Q: What does PBEsol give for a neutral Ir vacancy defect in γ-Ir$_{2}$Zn$_{11}$ (26-atom cell)?
A: The density of states within about 0.4 eV of the Fermi level is 0.263 states/eV per atom.

Q: What does PBEsol give for a neutral Ir vacancy defect (site 1 of 2) in VIr$_{3}$ [#139] (32-atom cell)?
A: The density of states within about 0.4 eV of the Fermi level is 0.862 states/eV per atom.